Simulation summary

When aqueous F⁻ + SiF3-OSiH3 (SiO2 cluster model), fourth transition state of Si-O bond cleavage (6 further explicit waters, etchant at 1 mol/L, associative path; at this point: H transfer) is calculated with ωB97M-V/SMD//B3LYP-D4, the Si-O Wiberg bond order (bond to the leaving group) is 0.42, the IAO charge on the central Si atom is 1.96 e and the IAO charge q(O) of the leaving atom is -0.91 e.